First-principles data

sixfold-coordinated site on ScF3(100), ligand transfer F* + Hacac → acac* + HF, which hands acac to a top Sc atom (originally bonded to 6 F), 1.62 nm² supercell / r2SCAN+rVV10 (remark: the saddle covers only part of the step) / Bader charge of the reacting Sc atom at the transition state: 2.28 e / Bader charge of the reacting F atom at the transition state: -0.78 e / Bader charge of the reacting H atom at the transition state: 0.74 e